AuCuSn2(10-10) surface [No. 164], film thickness 3.7 Å / DFT-HSE06 / work function: 4.42 eV
CaAgF4(001) surface [No. 88], film thickness 10.1 Å / DFT-HSE06 / work function: 6.52 eV
SrPtAuAl5 [Imm2], (100) surface, 8.2 Å film / DFT-r2SCAN / work function: 4.15 eV
Au2CuSn4(110) surface [No. 12], film thickness 7.7 Å / DFT-HSE06 / work function: 4.28 eV
PdNi2Al3(110) surface [No. 123], film thickness 10.3 Å / vdW-DF-cx / work function: 4.91 eV
Hf5MnSb2(101) surface [No. 140], film thickness 9.8 Å / DFT-r2SCAN (remark: doubtful) / work function: 3.65 eV
NiPS [P21/c], (010) surface, 5.5 Å film / SOGGA / work function: 5.18 eV
Hf3ZnO(110) surface [No. 63], film thickness 6.4 Å / DFT-r2SCAN / work function: 3.57 eV
Sc3Cu3SiGe2(10-10) surface [No. 189], film thickness 16.7 Å / DFT-HSE06 / work function: 3.06 eV
CuInSn(110) surface [No. 216], film thickness 4.5 Å / DFT (LDA) / work function: 4.32 eV
Au2Sn3(11-20) surface [No. 167], film thickness 10.9 Å / HISS / work function: 4.43 eV
rutile vanadium dioxide(101) surface [No. 136], film thickness 11.9 Å / HSE03 / work function: 5.59 eV; vs measured: VO2 (P21/c): work function = 4.81 eV
titanium aluminide(010) surface [No. 51], film thickness 5.8 Å / DFT-r2SCAN / work function: 4.02 eV
Pt6Ni2Al, (001) film, ≈8-Å-thick layer with the outermost Pt substituted by Rh, indices in the ordered crystal's lattice basis / DFT-r2SCAN / work function: 4.71 eV
YCu2Zn(100) surface [No. 62], film thickness 10.2 Å / DFT-HSE06 / work function: 4.05 eV
BaAu2InSn, (100) film, ~9 Å thick, outermost Au replaced by Pd / DFT-r2SCAN / work function: 3.70 eV
La3RhAg2In3(10-10) surface [No. 189], film thickness 19.5 Å / r²SCAN+SOC / work function: 2.69 eV
LaBi2Sb2(010) surface [No. 63], film thickness 13.7 Å / DFT (LDA) / work function: 4.44 eV
Rh8Co [I4/mmm], (110) surface, 11.3 Å film / DFT-HSE06 (remark: not the ground state; doubtful: the run may have ended in a false, metastable or unconverged electronic or spin state) / work function: 4.54 eV
Sc3GeS2(11-20) surface [No. 164], film thickness 7.4 Å / DFT (LDA) / work function: 3.85 eV
RuPtNi3Al5(110) surface [No. 99], film thickness 6.3 Å / DFT-PBEsol / work function: 4.84 eV
epsilon-nickel nitride(11-20) surface, film thickness 6.8 Å / r²SCAN+rVV10 / work function: 4.66 eV
AuAg4, (110) film, approximately 9 Å thick, {210} in cubic notation, with indium replacing the outermost silver / BEEF-vdW / work function: 4.20 eV
Hf2Ti2N3(001) surface [No. 12], film thickness 15.2 Å / DFT-r2SCAN / work function: 3.47 eV